Calculated properties

According to HSE06 on r²SCAN geometries, an In atom (bonded to 5 O; to 6 O without the defect; 2.17 Å from the defect) at an O vacancy (charge +2; the missing O was bonded to 2 In and 1 Zn; nearest metals In at 2.2 Å, Zn at 2.5 Å, Ga at 2.9 Å, In at 3.4 Å and Zn at 3.5 Å) in amorphous InGaZnO4 (cooled at 3 K/ps) (remark: such values missed their lab check, which had only other elements; a learned potential made the glass) has a quadrupole coupling C_Q of ¹¹⁵In of -278 MHz.